Computed values

compound	space group	method	remark	result
Co1 Ru3	Imm2	SevenNet-0 (machine-learned potential)	doubtful: it relaxed to a cell whose proportions differ from the given one's by over 8%	volume 13.0 Å3/atom
Cs4KCuO2S	P4/mmm	DFT-PBEsol	-	C33 55.71 GPa; C44 4.66 GPa; Poisson's ratio (Hill) 0.343; longitudinal sound velocity v_l (polycrystalline) 2.941 km/s; speed of sound (shear waves, polycrystal) 1.439 km/s; θ_D^el 150.5 K
Au2 Ni1 Sn1	P4/mmm	HSE12s	-	computed band gap 0.00 eV
Ge1 Sc2 Te1	P3̄m1	MACE-MPA-0 (machine-learned potential)	-	speed of sound (shear waves, polycrystal) 2.475 km/s; θ_D^el 286.3 K
Al1 B4 N5	I4̄	GFN1-xTB (tight binding)	without LO-TO splitting	top zone-centre optical mode 936 cm-1
Ba1 Cu1 Se3 Sn1	P2₁/m	OFR2	doubtful: the average over energy may be far from the value at the Fermi level itself, and can even change the other way	density of states within about 0.4 eV of the Fermi energy 0.461 states/eV per atom
Au2 Co1 Sn1	Fm3̄m	rev-vdW-DF2	not the ground state	density of states within about 0.2 eV of the Fermi energy 1.044 states/eV per atom; average Fermi velocity 2.845 10⁵ m/s; near-E_F spin polarization -61.35 %; maximum site-projected spin moment 1.512 μ_B
BeZnSe2	Pm	DFT-HSE06	-	computed band gap 3.49 eV